Calculated properties

Crystal  Space group  Theory  Remark  Static dielectric constant κ
potassium sodium silver oxide (K$_{2}$NaAgO$_{2}$)  P$\bar{4}$m2  r2SCAN  doubtful  18